* barium zinc aluminum fluoride BaZnAlF7 (space group #107): DFT-HSE06 calculated band gap 6.29 eV
* ordered In0.75Ga0.25Br (space group #6): DFT-HSE06 calculated least direct gap 1.66 eV
* manganese iron cobalt phosphide MnFeCo2P4 (space group #26): DFT-r2SCAN formation energy -0.51 eV per atom
* Cs3Li3As2 (space group P-3m1): DFT-r2SCAN calculated band gap 1.58 eV
* K3Be4As4 (space group P-6m2): DFT-r2SCAN net magnetic moment 0.00 μB per atom
* Li6NBr3 (space group Fm-3m): DFT-r2SCAN density 2.73 g/cm³, cohesive energy 3.01 eV/atom
* cesium tungsten oxide Cs2WO4 (space group #227): r2SCAN+rVV10 bulk modulus 39 GPa
* sodium cadmium oxide Na2Cd2O3 (space group #109): r2SCAN+U volume 15.3 Å³ per atom
* Rh-Pt-Al compound Rh5Pt2Al6 (space group #166): DFT-r2SCAN net magnetic moment 0.00 μB per atom
* lithium tantalum oxide Li5TaO5 (space group #82): DFT-r2SCAN formation energy -2.48 eV per atom
* lead iron vanadium oxide PbFeVO5 (space group #15): r2SCAN+U net magnetic moment 0.00 μB per atom
* praseodymium palladium antimonide Pr2PdSb4 (space group #115): DFT-PBEsol density 7.72 g/cm³, states at Fermi level 0.45 per eV per atom
* rubidium gold bromide Rb2AuBr (space group #123): DFT-r2SCAN formation energy -1.13 eV per atom
* Ca-Al compound Ca3Al (space group #225): DFT-PBE density 1.96 g/cm³, energy above competing phases 101 meV/atom, cohesive energy 2.34 eV/atom, states at Fermi level 0.85 per eV per atom [observed: Ca3Al (amorphous): density = 1.8 g/cm³]
* Y2GeI2 (space group #164): DFT-PBE density 4.65 g/cm³, energy above competing phases -46 meV/atom, cohesive energy 4.21 eV/atom
* potassium uranium fluoride KUF4 (space group #174): DFT-r2SCAN formation energy -3.69 eV per atom